DFT results

1. Ni3VO5 (space group C2/m): r2SCAN+U magnetization M 0.06 μ_B/atom
2. BiInO3 (space group P21/c): r2SCAN+rVV10 magnetization M 0.00 μ_B/atom
3. antifluorite Sr2Si: DFT (r2SCAN) magnetization M 0.00 μ_B/atom
4. Sr3BiMnFeTa2O12 (space group Cc): DFT (r2SCAN) magnetization M 0.00 μ_B/atom
5. CaCuZnMnSe4 (space group R3m): DFT (r2SCAN) (remark: the magnetic order is undecided) magnetization M 0.23 μ_B/atom
6. AgScIr2O6 (space group P-1): DFT (r2SCAN) magnetization M 0.01 μ_B/atom
7. Ba2WS5 (space group Pnma): r2SCAN+rVV10 magnetization M 0.00 μ_B/atom
8. Al(NO3)2F (space group P41): r2SCAN+rVV10 magnetization M 0.00 μ_B/atom
9. Mn2RhO6 (space group P-31m): DFT (r2SCAN) (remark: the magnetic order is undecided) magnetization M 0.00 μ_B/atom
10. Ga2Ge7 (space group P-6m2): DFT (r2SCAN) magnetization M 0.00 μ_B/atom
11. ScInN2 (space group P-4m2): DFT (r2SCAN) magnetization M 0.00 μ_B/atom
12. Cu3(AsO4)2 (space group P-1): r2SCAN+rVV10 magnetization M 0.00 μ_B/atom
13. Ni2MoO5 (space group I41/amd): DFT (r2SCAN) magnetization M 0.00 μ_B/atom
14. Ni2Te3O8 (space group C2/c): r2SCAN+U magnetization M 0.00 μ_B/atom
15. GdY3COCl4 (space group P3m1): DFT (r2SCAN) magnetization M 0.00 μ_B/atom
16. In2SbSe5 (space group P2/c): r2SCAN+rVV10 magnetization M 0.00 μ_B/atom
17. InWO3 (space group C2/c): DFT (r2SCAN) magnetization M 0.00 μ_B/atom
18. NaWSi2 (space group P21/c): DFT (r2SCAN) magnetization M 0.00 μ_B/atom
19. NiGeRuO5 (space group P-1): r2SCAN+U magnetization M 0.00 μ_B/atom
20. Ag2IrGa (space group I4/mmm): DFT (r2SCAN) magnetization M 0.00 μ_B/atom
21. K10LaSi3O12(NO3) (space group R3): DFT (r2SCAN) magnetization M 0.00 μ_B/atom
22. YWO4 (space group P2/c): r2SCAN+U magnetization M 0.00 μ_B/atom
23. NiW2O7 (space group C2/c): r2SCAN+U+rVV10 (remark: the magnetic order is undecided) magnetization M 0.20 μ_B/atom
24. Hf5MnSn3 (space group P63/mcm): DFT (r2SCAN) (remark: the magnetic order is undecided) magnetization M 0.00 μ_B/atom
25. TaNb2C3 (space group P63/mmc): DFT (r2SCAN) magnetization M 0.00 μ_B/atom
26. Mg3Zn2O5 (space group I4/mmm): DFT (r2SCAN) magnetization M 0.00 μ_B/atom
27. AgGeSiTe4 (space group C2/c): r2SCAN+rVV10 magnetization M 0.00 μ_B/atom
28. Zn3O2Se (space group P61): r2SCAN+rVV10 magnetization M 0.00 μ_B/atom
29. CuAuSe (space group P21/m): r2SCAN+rVV10 magnetization M 0.00 μ_B/atom
30. Na3MoN3 (space group C2/m): DFT (r2SCAN) magnetization M 0.00 μ_B/atom
31. NiSi2O5 (space group Pbcn): r2SCAN+U magnetization M 0.00 μ_B/atom
32. CoScZrO5 (space group P21/c): r2SCAN+U magnetization M 0.00 μ_B/atom